## bare CoSi2(111), ending in a Si-Co-Si trilayer, surface Si atom (bonded to 3 Co and Si, and to N of the adsorbate; 0.1 Å above the adsorbate-free surface's top heavy atom) beside reacted SiH(NMe2)3 (split into C6H18N3Si (on Co and Si) and H (on Co)), coverage 0.91 per nm²
PBEsol ΔSCF on r2SCAN+rVV10 geometries results
remark: its lab check passed, but had no case like this; other products may be lower
core-level Si 2p3/2 binding energy (from the Fermi level, calibrated to one measured line): 99.75 eV
core-level Si 2p3/2 binding-energy shift (relative to the substrate's own line): 0.17 eV

## OH/H-terminated Si(100)-(2×1) (one of each per dimer, all OH on the same side of the dimer row), surface Si atom (bonded to O and 2 Si, and to F of the adsorbate; 1.5 Å below the adsorbate-free surface's top heavy atom) beside reacted F2 (split into 2 × F (on Si)), adsorbed at an areal density of 0.85/nm²
r2SCAN ΔSCF on r2SCAN+rVV10 geometries results
remark: other products may be lower
core-level Si 2p3/2 binding energy (from the vacuum level of the adsorbate-free surface, calibrated to one measured line): 105.54 eV
core-level Si 2p3/2 binding-energy shift (relative to the substrate's own line): 1.97 eV
initial-state part of the Si 2p3/2 shift (relative to the substrate's own line): 1.10 eV
final-state (screening) part of the Si 2p3/2 shift (relative to the substrate's own line): 0.87 eV

## α-cristobalite SiO₂(101) surface with 4.9 single silanol groups per nm², surface Si atom (bonded to 3 O, and to F of the adsorbate; 1.8 Å below the adsorbate-free surface's top heavy atom) beside reacted PF5 (split into F4HOP (with OH from the slab, with no bond to the surface) and F (on Si)), adsorbed at an areal density of 0.61/nm²
PBEsol ΔSCF on r2SCAN+rVV10 geometries results
remark: its lab check passed, but had no case like this; other products may be lower
core-level Si 2p3/2 binding energy (from the vacuum level of the adsorbate-free surface, calibrated to one measured line): 108.79 eV
core-level Si 2p3/2 binding-energy shift (relative to the substrate's own line): 0.39 eV

## β-Si₃N₄(0001) surface with 6.0 NH₂ and 6.0 NH groups per nm², Si atom (in C8H11O2Si; bonded to 2 O and C, and to N of the surface) of the adsorbed product of the step N-H* + SiPh(OMe)3 → N-SiPh(OMe)2* + MeOH, adsorbed at an areal density of 0.67/nm²
r2SCAN ΔSCF on r2SCAN+rVV10 geometries results
remark: its lab check passed, but had no case like this; the product may have lower forms
core-level Si 2p3/2 binding energy (from the vacuum level of the adsorbate-free surface, calibrated to one measured line): 105.68 eV
core-level Si 2p3/2 binding-energy shift (relative to the substrate's own line): 1.01 eV
initial-state part of the Si 2p3/2 shift (relative to the substrate's own line): 0.48 eV
final-state (screening) part of the Si 2p3/2 shift (relative to the substrate's own line): 0.53 eV

## clean NiSi(010) (Pnma setting, b the shortest axis), surface Si atom (bonded to 4 Ni and Si, and to Si of the adsorbate; 0.1 Å above the adsorbate-free surface's top heavy atom) beside reacted SiH2Cl2 (split into ClH2Si (on Ni and Si) and Cl (on Si)), adsorbed at an areal density of 0.89/nm²
RPBE ΔSCF on r2SCAN+rVV10 geometries results
remark: its lab check passed, but had no case like this; the thin slab distorts; the surface is metastable, as it has a lower form; other products may be lower
core-level Si 2p3/2 binding energy (from the Fermi level, calibrated to one measured line): 99.26 eV
core-level Si 2p3/2 binding-energy shift (relative to the substrate's own line): -0.42 eV

## clean (111) surface of copper, Si atom (in C6H16NSi; bonded to 2 H and N, and to 3 Cu of the surface) of reacted SiH3(NiPr2) (split into C6H16NSi (on Cu) and H (on Cu)), adsorbed at an areal density of 1.14/nm²
r2SCAN ΔSCF on r2SCAN+rVV10 geometries results
remark: its lab check passed, but had no case like this; other products may be lower
core-level Si 2p3/2 binding energy (from the Fermi level, calibrated to one measured line): 100.02 eV

## clean m-HfO₂(1̄11), Si atom (in C4H12NSi; bonded to N and 2 C, and to O of the surface) of reacted SiMe2(NMe2)2 (split into C4H12NSi (on Hf and O) and C2H6N (on Hf)), adsorbed at an areal density of 0.76/nm²
HSE06 ΔSCF on r2SCAN+rVV10 geometries results
remark: its lab check passed, but had no case like this; other products may be lower
core-level Si 2p3/2 binding energy (from the vacuum level of the adsorbate-free surface, calibrated to one measured line): 106.83 eV

## bare Mo(110), Si atom (bonded to 2 H, and to 3 Mo of the surface) of intact adsorbed SiH4, coverage 0.89 per nm²
r2SCAN ΔSCF on r2SCAN+rVV10 geometries results
remark: its lab check passed, but had no case like this; partly dissociated, with a bond stretched by over 18%; at best metastable, as a reacted form is lower
core-level Si 2p3/2 binding energy (from the Fermi level, calibrated to one measured line): 100.09 eV

## clean (110) surface of tungsten, Si atom (bonded to N and 3 C; one of 2 alike) of intact adsorbed SiMe3(NHSiMe3), adsorbed at an areal density of 0.88/nm²
PBEsol ΔSCF on r2SCAN+rVV10 geometries results
remark: its lab check passed, but had no case like this; at best metastable, as a reacted form is lower
core-level Si 2p3/2 binding energy (from the Fermi level, calibrated to one measured line): 101.09 eV